Calculated properties

r²SCAN run on RhNbO4 (Cmmm) finished: density = 6.45 g/cm³, energy above competing phases = 39 meV/atom, cohesive energy = 5.90 eV/atom
r²SCAN run on orthorhombic sodium azanide finished: density = 1.44 g/cm³, energy above competing phases = -84 meV/atom, cohesive energy = 3.05 eV/atom; vs experiment: density = 1.39 g/cm³ (298 K)
r2SCAN+U run on Na2CaFe2O5 (P-1) finished: density = 4.12 g/cm³, energy above competing phases = 57 meV/atom
r²SCAN run on Zr4IrBi2 (I4/mcm) finished: density = 9.61 g/cm³, energy above competing phases = -22 meV/atom, cohesive energy = 5.56 eV/atom, states at Fermi level = 0.41 per eV per atom
PBE run on CsBaNbSe4 (P2_1) finished: density = 4.20 g/cm³, cohesive energy = 4.22 eV/atom
r2SCAN+U run on LuFe2O4 (Cm) finished: density = 6.75 g/cm³, energy above competing phases = 40 meV/atom, states at Fermi level = 0.08 per eV per atom
r²SCAN run on Ti2VSb (P42/mmc), no spin finished: density = 6.73 g/cm³, cohesive energy = 4.48 eV/atom, states at Fermi level = 1.61 per eV per atom
r²SCAN run on Sc2Se3 (Fddd) finished: density = 4.48 g/cm³, energy above competing phases = -100 meV/atom, cohesive energy = 5.10 eV/atom; vs experiment: density = 4.55 g/cm³ (Sc2S3 type, orthorhombic, 298 K), cohesive energy = 4.91 eV per atom (heats of formation)
r²SCAN run on LaNiGeN (P4/nmm) finished: density = 7.36 g/cm³, energy above competing phases = -79 meV/atom, cohesive energy = 5.29 eV/atom, states at Fermi level = 0.34 per eV per atom
r²SCAN run on La3ScSb2As3 (P63/mcm) finished: density = 6.49 g/cm³, energy above competing phases = 90 meV/atom, cohesive energy = 4.71 eV/atom, states at Fermi level = 0.29 per eV per atom
r2SCAN+rVV10 run on iron dichloride (FeCl2) (P6_3/mmc) finished: density = 3.54 g/cm³, energy above competing phases = 102 meV/atom, cohesive energy = 3.56 eV/atom; vs experiment: FeCl2 (R-3m): cohesive energy = 3.47 eV per atom (heats of formation); FeCl2 (lawrencite, R-3m): density = 3.162 g/cm³
r²SCAN run on HfNi2Be2 (I4/mmm) finished: density = 9.08 g/cm³, cohesive energy = 5.04 eV/atom, states at Fermi level = 0.432 per eV per atom